Calculated properties

V4ZnSnC2 in P-6m2 by PET-MAD-S 1.6 (machine-learned potential) -> elastic stiffness constant C44 96.34 GPa, Poisson's ratio (Hill) 0.250, polycrystalline longitudinal elastic wave velocity vl 6.163 km s⁻¹, transverse acoustic velocity vT in polycrystalline form 3.558 km s⁻¹, Debye temperature (elastic) 505.5 K